DFT results

## AgGe2Te3 in C2/m, monoclinic
r2SCAN results
total magnetic moment per atom: 0.00 μB per atom

## La7Nb24O72Y in Cm, monoclinic
r2SCAN results
total magnetic moment per atom: 0.00 μB per atom

## ScTi in P-6m2, hexagonal
r2SCAN+rVV10 results
total magnetic moment per atom: 0.00 μB per atom

## GaHf3N2 in P63/mmc, hexagonal
r2SCAN results
total magnetic moment per atom: 0.00 μB per atom

## Sc2PdAl8 in P4/mmm
r2SCAN results
total magnetic moment per atom: 0.00 μB per atom

## PbGeSe2 in Pmc21
optB86b-vdW results
total magnetic moment per atom: 0.00 μB per atom

## GaNi2V in I4/mmm, tetragonal
r2SCAN results
remark: the magnetic order is undecided
total magnetic moment per atom: 0.00 μB per atom

## LiGeSbSe3 in P21/c
r2SCAN+rVV10 results
total magnetic moment per atom: 0.00 μB per atom

## CrGe15O48Sr16 in Fm-3m, cubic
r2SCANh results
remark: the magnetic order is undecided
total magnetic moment per atom: 0.03 μB per atom

## Fe3Y in R-3m, rhombohedral
r2SCAN results
total magnetic moment per atom: 1.62 μB per atom
lab value: saturation moment per atom 1.25 μB

## ordered BaSe0.5S0.5 in R-3m, rhombohedral
r2SCAN+rVV10 results
total magnetic moment per atom: 0.00 μB per atom

## smithsonite (zinc carbonate)
r2SCAN results
total magnetic moment per atom: 0.00 μB per atom

## GeLi2SrTe4 in I-42m, tetragonal
r2SCAN+rVV10 results
total magnetic moment per atom: 0.00 μB per atom

## IrS4 in C2/m, monoclinic
r2SCAN results
total magnetic moment per atom: 0.00 μB per atom

## Ca2O3V in P-3m1, trigonal
r2SCAN+U results
total magnetic moment per atom: 0.00 μB per atom

## CrO72W5Y36 in P-1, triclinic
r2SCAN results
total magnetic moment per atom: 0.00 μB per atom

## GeHf2 in I4/mcm, tetragonal
PBEsol results
total magnetic moment per atom: 0.00 μB per atom

## orthorhombic lanthanum ferrite in Pnma, orthorhombic
r2SCAN results
total magnetic moment per atom: 0.00 μB per atom
lab value: saturation moment per atom 0.0088 μB (orthorhombic perovskite, single crystal, in a saturating field, weak ferromagnetic moment of canted antiferromagnet, bulk)

## thallium cadmium triiodide in Pnma, orthorhombic
r2SCAN+rVV10 results
total magnetic moment per atom: 0.00 μB per atom

## BiCuOTe in P4/nmm
r2SCANh results
total magnetic moment per atom: 0.00 μB per atom

## Cu3GaIn2Se6 in C2, monoclinic
HSEsol results
total magnetic moment per atom: 0.00 μB per atom

## As2BaCu6 in P4/mmm, tetragonal
PBEsol results
total magnetic moment per atom: 0.00 μB per atom

## K8Li8Pb7VF48 in P312
PBE0 results
remark: the magnetic order is undecided
total magnetic moment per atom: 0.01 μB per atom

## Na3Ba3Au2 in P-62m
r2SCAN results
total magnetic moment per atom: 0.00 μB per atom

## Al2NbZn in P4/mmm, tetragonal
r2SCAN+rVV10 results
total magnetic moment per atom: 0.00 μB per atom

## MoO16P4Y3 in P1, triclinic
r2SCAN results
remark: the magnetic order is undecided
total magnetic moment per atom: 0.12 μB per atom

## ordered Hf1.5Ti0.5N in Amm2, orthorhombic
r2SCAN results
total magnetic moment per atom: 0.00 μB per atom

## Ca7MgO32Zr12 in Cm, monoclinic
r2SCAN results
total magnetic moment per atom: 0.00 μB per atom

## C3SiV6 in P21/m, monoclinic
r2SCAN results
total magnetic moment per atom: 0.00 μB per atom

## GdMnO4 in I41/amd, tetragonal
r2SCAN results
total magnetic moment per atom: 0.00 μB per atom

## AuO2Sc in P63/mmc, hexagonal
HSEsol results
total magnetic moment per atom: 0.00 μB per atom

## FeSeTe in P213, cubic
r2SCAN results
total magnetic moment per atom: 0.00 μB per atom